First-principles data

## manganese perrhenate (P-3m1), +1.5% equibiaxial strain in (0001)
HSE06 results
remark: not the ground state
largest atomic spin magnetic moment: 4.379 Bohr magnetons

## VSb3Te8 (R-3m)
rev-vdW-DF2 results
magnetic moment: 0.1 μB/atom